Calculated properties

* Zn7P (Fm-3m): rev-vdW-DF2 calculated VBM–CBM gap 0.00 eV
* AuCu₂SbS₄ (I4̄2m, tetragonal), -1% axial strain in the [001] direction: HSEsol (remark: doubtful) calculated VBM–CBM gap 0.47 eV
* AuSn₂ (Pnnm, orthorhombic), under biaxial strain of +4.5% in the (010) plane: rev-vdW-DF2 calculated VBM–CBM gap 0.00 eV [expt.: unstrained AuSn2 (Pbca): band gap = 0 eV (a metal, no gap)]
* Ta₂Ti₂CN₃ (Pm, monoclinic), constrained to the Ta₂W₂CN₃ lattice: LAK calculated VBM–CBM gap 0.00 eV
* Cu₂Sc₂SeSTe₂ (C2, monoclinic): HISS calculated VBM–CBM gap 0.71 eV
* Ga (Cmcm): optB88-vdW calculated VBM–CBM gap 0.00 eV [expt.: Ga (Cmce): band gap = 0 eV (a metal, no gap)]
* NiCu₂ (P3̄m1, trigonal), +0.75% axial strain in the [112̄0] direction: PBEsol+DMFT calculated VBM–CBM gap 0.00 eV
* ordered CdS₀.₅Se₀.₅ (R3m, rhombohedral): HSE06 calculated VBM–CBM gap 1.65 eV
* GaSb₂O₄Br (P4/mmm, tetragonal), constrained to the InSb₂O₄Br lattice: M11 calculated VBM–CBM gap 6.64 eV
* omega-Nb (P6/mmm, hexagonal): r²SCAN calculated VBM–CBM gap 0.00 eV [expt.: Nb (phase not stated): band gap = 0 eV (a metal, no gap)]
* ZnCd₄SSeTe₃ (Cm, monoclinic): r²SCAN calculated VBM–CBM gap 0.89 eV
* V₄CrMn (P4/mmm, tetragonal): HSE06 calculated VBM–CBM gap 0.00 eV
* LaCuAs₂ (R3̄m, rhombohedral): HSE06 calculated VBM–CBM gap 0.00 eV
* HgCl (I4/mmm, tetragonal): r2SCAN+D3(BJ) calculated VBM–CBM gap 2.67 eV [expt.: band gap = 3.5 eV]
* NbWV₂Si₄ (Pmm2, orthorhombic), constrained to the NbWTi₂Si₄ lattice: BEEF-vdW calculated VBM–CBM gap 0.00 eV
* BaPbBiTaO₆ (Cm, monoclinic): r2SCAN+rVV10 calculated VBM–CBM gap 2.65 eV